At the TASK level, the (001) surface of ScPdP (Pnma) (3.7 Å film) shows an ionization energy of 3.5 eV. According to PBEsol, the (1 0 0) surface plane of YSc4N5 (C2/m, No. 12) (18.6 Å thick) has a surface energy of 3.1 J/m².